First-principles data

Within MACE-MPA-0 (machine-learned potential), NaKHCl (space group I-4m2) is found to have a highest Γ-point phonon frequency of the simulation cell of 883.3 cm-1.

Within DFT (LDA), BeZn2S3 (space group P3m1) is found to have a directionally averaged hole effective mass (harmonic mean) of 0.419 m_0.

Within rev-vdW-DF2, the neutral W vacancy in 2H-tungsten diselenide (24-atom host supercell) is found to have a mean outward NN displacement Δr around the defect of -0.028 angstrom and a maximum atomic displacement in the host lattice of 0.057 angstrom.

Ag replacing Ti in orthorhombic HfTiSi2 (space group No. 26) (1/8 substitution) was studied in DFT (PBE), where its substitution energy E_sub equals 3.06 eV.